When CO2 [P42/mnm] (at 1 GPa) is calculated with rVV10 (remark: doubtful: two programs disagree under rVV10), the orientationally averaged effective hole mass (harmonic average) is 2.700 m₀. We ran r²SCAN on Ag2Bi2ZrO4Se2 [I4/mmm] (remark: doubtful) and found that its imaginary part of the refractive index at 589 nm is 0.911. We ran HSE on Mo2VReTe8 [Imm2] (+1% biaxial strain in the (010) plane) and found that its calculated smallest direct gap is 1.060 eV. When TlSe-type InGaTe2 [I4/mcm] is calculated with SOGGA, the V/N is 27.5 A^3/atom. When an ultrathin sheet of TaS2 (uniaxial strain ε_yy = +2.4%, y in-plane and ⊥ shortest lattice vector) is calculated with GGA-PBEsol, the average DOS within approximately ±0.2 eV of the Fermi level is 0.767 states/eV per atom, the E_strain is 5.886 meV atom⁻¹ and the uniaxial stress as force per unit width (positive for tension) is 2.574 N/m. We ran r2SCAN+D3(BJ) on Ga3AlTeSe3 [P3m1] (at p = 3 GPa) and found that its V/N is 24.1 A^3/atom. We ran r2SCAN+D4 on beta-InSe (-2% (0001) biaxial strain) and found that its V/N is 29.1 A^3/atom. We ran r²SCAN on TaPt6Ni2 [C2/m] and found that its average DOS within approximately ±0.2 eV of the Fermi level is 0.905 states/eV per atom. When Mn3Pt2Fe3 [R-3m] is calculated with HSE (remark: not the ground state), the average DOS within approximately ±0.2 eV of the Fermi level is 0.250 states/eV per atom, the spin polarization ratio near the Fermi energy is -4.41 % and the largest local magnetic moment (spin contribution) is 4.381 μB. We ran GGA-PBEsol on Y4ZnPdAu2Al8 [Cm] (-3% uniaxial strain along [001]) and found that its V/N is 18.5 A^3/atom. We ran LDA on Ba2WAgO6 [C2/m] (remark: doubtful: it includes the strain energy of another functional's geometry) and found that its formation energy from the elements is -2.66 eV/atom. When ordered In0.625Ga0.375Bi [C2/m] is calculated with r²SCAN (remark: doubtful), the average DOS within approximately ±0.4 eV of the Fermi level is 0.578 states/eV per atom. We ran HSE on MoSn3S2Se6 [P3m1] (remark: doubtful: the average over energy may be far from the value at the Fermi level itself, and can even change the other way) and found that its average DOS within approximately ±0.4 eV of the Fermi level is 0.138 states/eV per atom. When Ba2IrRhBi2F2 [P-4m2] is calculated with PET-MAD-S 1.6 (machine-learned potential), the C44 is 33.06 GPa, the VRH Poisson's ratio is 0.319, the speed of sound (longitudinal, polycrystalline) is 3.028 km/s, the transverse elastic wave velocity in the polycrystal is 1.561 km/s and the θ_D from the mean sound velocity is 182.1 K. We ran r²SCAN on double perovskite La2FeCoO6 [R-3] and found that its formation energy from the elements is -2.74 eV/atom. We ran GGA-PBEsol on Pt4Ni3PdAu4Al4 [I4mm] and found that its V/N is 14.2 A^3/atom.